Simulation summary

RPBE on r2SCAN geometries predicts that Nb_Ni substitutional defect in amorphous Ni50Ta50 (site average) (remark: not checked against measurements; a learned potential made the glass; some hops end in hardly any well; only 1 site gave a value; sites were chosen for an easy hop of the host's atom) has a barrier to hop into a neighbouring Ni vacancy of 2.55 eV. PBEsol on r2SCAN geometries predicts that Ti_Ni substitutional defect in amorphous Ni50Ta50 (site average) (remark: not checked against measurements; a learned potential made the glass; some hops end in hardly any well; only 1 site gave a value; sites were chosen for an easy hop of the host's atom) has a barrier to hop into a neighbouring Ni vacancy of 2.76 eV. r2SCAN gives Au_Ni substitutional defect in amorphous Ni55W45 (site average) (remark: not checked against measurements; a learned potential made the glass; some hops end in hardly any well; only 1 site gave a value; sites were chosen for an easy hop of the host's atom) a barrier to hop into a neighbouring Ni vacancy of 1.78 eV.